Calculated properties

Task: estimate the Boltzmann equation in r2SCAN+rVV10 result for BaCaMgP₂ (Cmc2₁).
Answer: ratio of coherence conductivity κc to total lattice thermal conductivity κL at 300 K (BTE with the r2SCAN functional) 5.23 %, κL anisotropy (max/min) at 300 K from the r²SCAN phonon BTE 1.84, smallest principal value of the lattice thermal conductivity tensor at 300 K from the Boltzmann transport equation with r²SCAN 1.84 W m⁻¹ K⁻¹, mean fractional phonon linewidth at T = 300 K from r²SCAN Boltzmann transport calculations 1.64 % and direction-averaged lattice thermal conductivity κL at 300 K from dispersion-corrected r2SCAN 2.64 W m⁻¹ K⁻¹

Task: estimate the Boltzmann equation in r2SCAN result for tetragonal ZrOS (P4/nmm).
Answer: ratio of coherence conductivity κc to total lattice thermal conductivity κL at 300 K (BTE with the r2SCAN functional) 1.39 %, κL anisotropy (max/min) at 300 K from the r²SCAN phonon BTE 1.82, smallest principal value of the lattice thermal conductivity tensor at 300 K from the Boltzmann transport equation with r²SCAN 10.44 W m⁻¹ K⁻¹, mean fractional phonon linewidth at T = 300 K from r²SCAN Boltzmann transport calculations 0.94 %, direction-averaged lattice contribution to the thermal conductivity at 300 K from Boltzmann transport theory at the r2SCAN level 16.16 W m⁻¹ K⁻¹ and direction-averaged κL (r2SCAN, 300 K, 20 nm grains) 7.68 W m⁻¹ K⁻¹

Q: What does Boltzmann equation in r2SCAN give for Lu2ZnS4 (Pnma)?
A: The ratio of coherence conductivity κc to total lattice thermal conductivity κL at 300 K (BTE with the r2SCAN functional) is 3.55 %, the κL anisotropy (max/min) at 300 K from the r²SCAN phonon BTE is 1.37, the smallest principal value of the lattice thermal conductivity tensor at 300 K from the Boltzmann transport equation with r²SCAN is 3.82 W m⁻¹ K⁻¹, the mean fractional phonon linewidth at T = 300 K from r²SCAN Boltzmann transport calculations is 1.96 % and the average lattice thermal conductivity at 300 K (r2SCAN) is 4.71 W m⁻¹ K⁻¹.

Q: What does Boltzmann equation in r2SCAN give for Cd₃MnTe₄ (Pmm2)?
A: The ratio of coherence conductivity κc to total lattice thermal conductivity κL at 300 K (BTE with the r2SCAN functional) is 1.47 % and the mean fractional phonon linewidth at T = 300 K from r²SCAN Boltzmann transport calculations is 2.02 %.

Task: estimate the Boltzmann equation in r2SCAN result for ν-DyBO₃.
Answer: ratio of coherence conductivity κc to total lattice thermal conductivity κL at 300 K (BTE with the r2SCAN functional) 12.00 %, κL anisotropy (max/min) at 300 K from the r²SCAN phonon BTE 1.85, smallest principal value of the lattice thermal conductivity tensor at 300 K from the Boltzmann transport equation with r²SCAN 2.26 W m⁻¹ K⁻¹, mean fractional phonon linewidth at T = 300 K from r²SCAN Boltzmann transport calculations 2.60 % and average lattice thermal conductivity at 300 K (r2SCAN) 3.2 W m⁻¹ K⁻¹

Q: What does Boltzmann equation in r2SCAN give for VS (P6₃/mmc)?
A: The ratio of coherence conductivity κc to total lattice thermal conductivity κL at 300 K (BTE with the r2SCAN functional) is 0.73 % and the mean fractional phonon linewidth at T = 300 K from r²SCAN Boltzmann transport calculations is 0.82 %.

Q: What does Boltzmann equation in r2SCAN+rVV10 give for GeSeS (P2₁/c)?
A: The ratio of coherence conductivity κc to total lattice thermal conductivity κL at 300 K (BTE with the r2SCAN functional) is 2.70 %, the κL anisotropy (max/min) at 300 K from the r²SCAN phonon BTE is 3.71, the smallest principal value of the lattice thermal conductivity tensor at 300 K from the Boltzmann transport equation with r²SCAN is 1.11 W m⁻¹ K⁻¹, the mean fractional phonon linewidth at T = 300 K from r²SCAN Boltzmann transport calculations is 1.04 % and the direction-averaged lattice contribution to the thermal conductivity at 300 K from Boltzmann transport theory at the r2SCAN level is 2.50 W m⁻¹ K⁻¹.

Q: What does Boltzmann equation in r2SCAN give for SrZrTeO₆ (P312)?
A: The ratio of coherence conductivity κc to total lattice thermal conductivity κL at 300 K (BTE with the r2SCAN functional) is 2.97 %, the κL anisotropy (max/min) at 300 K from the r²SCAN phonon BTE is 1.76, the smallest principal value of the lattice thermal conductivity tensor at 300 K from the Boltzmann transport equation with r²SCAN is 3.43 W m⁻¹ K⁻¹, the mean fractional phonon linewidth at T = 300 K from r²SCAN Boltzmann transport calculations is 1.47 %, the direction-averaged lattice contribution to the thermal conductivity at 300 K from Boltzmann transport theory at the r2SCAN level is 5.18 W m⁻¹ K⁻¹ and the direction-averaged κL (r2SCAN, 300 K, 20 nm grains) is 2.38 W m⁻¹ K⁻¹.

Q: What does Boltzmann equation in r2SCAN give for Cu₂AlBSe₄ (I4̄)?
A: The ratio of coherence conductivity κc to total lattice thermal conductivity κL at 300 K (BTE with the r2SCAN functional) is 2.58 %, the κL anisotropy (max/min) at 300 K from the r²SCAN phonon BTE is 1.10, the smallest principal value of the lattice thermal conductivity tensor at 300 K from the Boltzmann transport equation with r²SCAN is 4.87 W m⁻¹ K⁻¹, the mean fractional phonon linewidth at T = 300 K from r²SCAN Boltzmann transport calculations is 1.96 % and the average lattice thermal conductivity at 300 K (r2SCAN) is 5.04 W m⁻¹ K⁻¹.

Q: What does Boltzmann equation in r2SCAN give for Ba2SnSe3F2 (Pnma)?
A: The ratio of coherence conductivity κc to total lattice thermal conductivity κL at 300 K (BTE with the r2SCAN functional) is 11.63 %, the lattice thermal conductivity anisotropy κ_max/κ_min at 300 K (r2SCAN) is 1.45, the lattice thermal conductivity along the least conductive direction at 300 K (r2SCAN) is 1.37 W m⁻¹ K⁻¹, the mode-averaged phonon linewidth normalized by frequency at 300 K with the r2SCAN meta-GGA is 2.2 % and the direction-averaged lattice contribution to the thermal conductivity at 300 K from Boltzmann transport theory at the r2SCAN level is 1.65 W m⁻¹ K⁻¹.

Q: What does Boltzmann equation in r2SCAN+rVV10 give for Ba4GeP4 (P-43n)?
A: The ratio of coherence conductivity κc to total lattice thermal conductivity κL at 300 K (BTE with the r2SCAN functional) is 12.85 %, the κL anisotropy (max/min) at 300 K from the r²SCAN phonon BTE is 1.00, the smallest principal value of the lattice thermal conductivity tensor at 300 K from the Boltzmann transport equation with r²SCAN is 2.38 W m⁻¹ K⁻¹, the mean fractional phonon linewidth at T = 300 K from r²SCAN Boltzmann transport calculations is 2.54 % and the direction-averaged lattice thermal conductivity κL at 300 K from dispersion-corrected r2SCAN is 2.38 W m⁻¹ K⁻¹.

Task: estimate the Boltzmann equation in r2SCAN result for SmInS3 (Pmc21).
Answer: ratio of coherence conductivity κc to total lattice thermal conductivity κL at 300 K (BTE with the r2SCAN functional) 4.60 %, κL anisotropy (max/min) at 300 K from the r²SCAN phonon BTE 2.32, lattice thermal conductivity along the least conductive direction at 300 K (r2SCAN) 1.72 W m⁻¹ K⁻¹, mean fractional phonon linewidth at T = 300 K from r²SCAN Boltzmann transport calculations 2.37 % and direction-averaged lattice contribution to the thermal conductivity at 300 K from Boltzmann transport theory at the r2SCAN level 2.90 W m⁻¹ K⁻¹

Task: estimate the Boltzmann equation in r2SCAN result for alpha-ZnP₂O₆ (C2/c).
Answer: ratio of coherence conductivity κc to total lattice thermal conductivity κL at 300 K (BTE with the r2SCAN functional) 9.34 %, κL anisotropy (max/min) at 300 K from the r²SCAN phonon BTE 3.24, smallest principal value of the lattice thermal conductivity tensor at 300 K from the Boltzmann transport equation with r²SCAN 2.40 W m⁻¹ K⁻¹, mean fractional phonon linewidth at T = 300 K from r²SCAN Boltzmann transport calculations 2.37 % and average lattice thermal conductivity at 300 K (r2SCAN) 4.2 W m⁻¹ K⁻¹

Task: estimate the Boltzmann equation in r2SCAN result for BiZrO4 (P-1).
Answer: ratio of coherence conductivity κc to total lattice thermal conductivity κL at 300 K (BTE with the r2SCAN functional) 23.45 %, κL anisotropy (max/min) at 300 K from the r²SCAN phonon BTE 1.18, smallest principal value of the lattice thermal conductivity tensor at 300 K from the Boltzmann transport equation with r²SCAN 2.13 W m⁻¹ K⁻¹, mean fractional phonon linewidth at T = 300 K from r²SCAN Boltzmann transport calculations 3.16 % and direction-averaged lattice contribution to the thermal conductivity at 300 K from Boltzmann transport theory at the r2SCAN level 2.35 W m⁻¹ K⁻¹

Task: estimate the Boltzmann equation in r2SCAN result for Li₈GeO₆ (P6₃cm).
Answer: ratio of coherence conductivity κc to total lattice thermal conductivity κL at 300 K (BTE with the r2SCAN functional) 10.71 %, κL anisotropy (max/min) at 300 K from the r²SCAN phonon BTE 1.06, smallest principal value of the lattice thermal conductivity tensor at 300 K from the Boltzmann transport equation with r²SCAN 7.24 W m⁻¹ K⁻¹, mean fractional phonon linewidth at T = 300 K from r²SCAN Boltzmann transport calculations 2.40 % and average lattice thermal conductivity at 300 K (r2SCAN) 7.51 W m⁻¹ K⁻¹

Task: estimate the Boltzmann equation in r2SCAN+rVV10 result for GeSi₂Te₆ (C2/c).
Answer: ratio of coherence conductivity κc to total lattice thermal conductivity κL at 300 K (BTE with the r2SCAN functional) 11.09 %, κL anisotropy (max/min) at 300 K from the r²SCAN phonon BTE 1.41, smallest principal value of the lattice thermal conductivity tensor at 300 K from the Boltzmann transport equation with r²SCAN 0.79 W m⁻¹ K⁻¹, mean fractional phonon linewidth at T = 300 K from r²SCAN Boltzmann transport calculations 1.84 % and direction-averaged lattice contribution to the thermal conductivity at 300 K from Boltzmann transport theory at the r2SCAN level 0.92 W m⁻¹ K⁻¹